1. TaSiC₂ (P6₃mc): PET-MAD-S 1.6 (machine-learned potential) lowest zone-center optical phonon frequency (negative if imaginary) 71.01 1/cm
2. Al₃InSb₂As₂ (Pmm2): PBE+D3 lowest zone-center optical phonon frequency (negative if imaginary) 52.90 1/cm